crystal & space group & system & method & result \\
\hline
Ca2CoPt3 & C2/m, monoclinic & - & PET-OMat-S (machine-learned potential) & volume per atom 18 Å^3/atom \\
RuNi3Si2 & P4mm, tetragonal & - & r²SCAN & DOS within ~0.2 eV of EF 0.563 states/eV per atom; direction-averaged Drude plasma frequency 2.516 eV; Drude plasma frequency for light polarized in the basal plane 2.355 eV; ħω_p,c 2.812 eV; (ρλ)_avg over directions 22.66 10⁻¹⁶ Ω m²; (ρλ)_ab 25.43 10⁻¹⁶ Ω m² \\
SrMg2AsSb & P3m1, trigonal & - & PET-OMAD-S (machine-learned potential) & formation energy per atom -0.8 eV per atom \\
NbOI2 & C2, monoclinic & - & SevenNet-l3i5+D3(BJ) (machine-learned potential) & maximum zone-centre phonon frequency ω_max of the modelled cell 392.7 1/cm \\
LaEuPo2 & P4/mmm, tetragonal & - & PBEsol+U & magnetic moment per atom 1.8 μB per atom \\
epsilon1-Cu3Ge & - & (001) biaxial strain, ε = -0.75% & HSE & theoretical bandgap energy 0.0 eV \\
Rb2I2Br3Cl & R3m, rhombohedral & - & r²SCAN & volume per atom 37 Å^3/atom \\
Cu5Pb & R32, rhombohedral & - & HSE & theoretical bandgap energy 0.0 eV \\
Ag2MgGeTe4 & I-4, tetragonal & - & GGA-PBEsol & K0 45 GPa \\
Mn2InP2 & Cmmm & on the lattice of Mn2InB2 & HSE & DOS within ~0.2 eV of EF 0.254 states/eV per atom \\
MgZn2O3 & Cc & - & GGA-PBEsol & formation energy per atom -1.9 eV per atom \\
Sc2CuAgSn2S6 & Cm & +2% uniaxial strain along [100] & HSE & theoretical bandgap energy 1.6 eV \\